Crystal, Symmetry, System, Theory, Remark, Result, experiment
BiNi₂PO₇, No. 8, cell parameters taken from Ni₂VPO₇, MACE-MPA-0 (machine-learned potential), -, lowest optical phonon at the zone centre (negative if imaginary) 34.39 cm⁻¹, -
In₃Hg₂Au₃Te₈, No. 81, -, SCAN+rVV10, doubtful: it includes the strain energy of another functional's geometry, formation energy -0.21 eV per atom, -
barium digermanate (BaGe₂O₅), No. 15, -, rigid-ion Morse (force field), without LO-TO splitting, highest zone-center phonon frequency 874 cm⁻¹, -
zinc-blende ZnSe, No. 216, -, B1WC, -, calculated band gap 2.23 eV, "band gap 2.7 eV (zincblende, 298 K)"
calcium hafnate (CaHfO₃), No. 161, -, PBEsol0, -, calculated smallest direct gap 7.139 eV, -
Zn₃CaSe₄, No. 6, -, GGA-PBEsol, -, volume 25.0 Å³ per atom, -
BaScSiF, P4/nmm, +1.5% biaxial strain in the (100) plane, MACE-MPA-0 (machine-learned potential), -, volume 25.8 Å³ per atom, -
Sc2Te, I4/mmm, -, HISS, -, density of states within about 0.2 eV of the Fermi level 0.740 states/eV per atom; shear modulus (Hill average) 31.26 GPa; Young's modulus (Hill average) 82.83 GPa; elastic constant C11 106.3 GPa; elastic constant C12 82.63 GPa; elastic constant C13 48.04 GPa, -
ReK₂RbO₄, No. 82, "biaxial ε∥ = +0.8%, (001) plane", r2SCAN+rVV10, -, "energy relative to the unstrained cell 0.624 meV/atom; mean in-plane stress, positive in tension 0.708 GPa", -
Pb5S4Te, R-3m, -, r²SCAN, -, lowest optical phonon at the zone centre (negative if imaginary) 12.08 cm⁻¹, -
Cs2Na2Mg4As3P, I4mm, at 4 GPa, r²SCAN, without LO-TO splitting, highest zone-center phonon frequency 383 cm⁻¹, -
ZnCdMg₂Se₂S₂, No. 8, -, vdW-DF-C09, -, energy of mixing from Mg2CdZnSe4 and Mg2CdZnS4 in the Cm structure 5.221 meV/atom, -
CuIn2, P4/mmm, -, HSE, -, calculated band gap 0.00 eV, -
Zn₂BeMnO₄, No. 121, -, SevenNet-l3i5 (machine-learned potential), -, bulk modulus 134 GPa, -
ordered VSe₁.₂₅S₀.₇₅, No. 8, -, rVV10, -, density of states within about 0.4 eV of the Fermi level 0.641 states/eV per atom; spin polarisation near the Fermi level 17.71 %; shear modulus (Hill average) 18.74 GPa; Young's modulus (Hill average) 48.04 GPa; highest zone-centre vibration of the computed cell 365.4 cm⁻¹; largest spin moment on one atom 0.828 μB, -
Y2MnZnC, P4/mmm, -, PBEsol+DMFT, -, largest lasting moment of a d shell in the paramagnet 1.487 μB; largest instantaneous moment of a d shell 2.359 μB; mass enhancement of the quasiparticles 2.323, -
Pt₃YB₂, No. 191, -, PET-OMat-S (machine-learned potential), without LO-TO splitting, highest zone-center phonon frequency 501 cm⁻¹, -
Al₃FeTaZr, No. 160, -, HSE, -, volume 16.1 Å³ per atom, -
AlPt₃, No. 221, "biaxial ε∥ = -1.6%, (110) plane", HSE, -, calculated band gap 0.00 eV, -
ordered In₀.₅Ga₀.₅Bi, No. 25, cell parameters taken from InGaSb₂, GGA-PBEsol, -, density of states within about 0.2 eV of the Fermi level 0.404 states/eV per atom; mean Fermi velocity 10.05 10⁵ m/s, -
TiMoGe, P4/nmm, -, r²SCAN, -, calculated band gap 0.00 eV, -
Cu₄SSeTe₂, No. 156, "biaxial ε∥ = +1%, (101̄0) plane", HISS+SOC, -, density of states within about 0.2 eV of the Fermi level 0.562 states/eV per atom, -
NiRh₂Hf, No. 123, -, AM05, -, density of states within about 0.2 eV of the Fermi level 1.015 states/eV per atom; mean Fermi velocity 3.207 10⁵ m/s, -
LiRuF6, P312, -, r2SCAN+SOC, -, net magnetic moment 0.37 μB per atom, -